Simulation summary

HfRu2PtIn2 intermetallic (P4/mmm); a learned potential, on a structure that the potential relaxed and DFT didn't; volume of the MLFF-optimized structure without DFT optimization: 16.64 Å^3/atom; energy of formation ΔE_f from a machine-learned interatomic potential at the geometry optimized with that potential rather than DFT: -0.514 eV per atom; MLIP energy above competing phases (MLIP-relaxed structure, no DFT relaxation): 38 meV per atom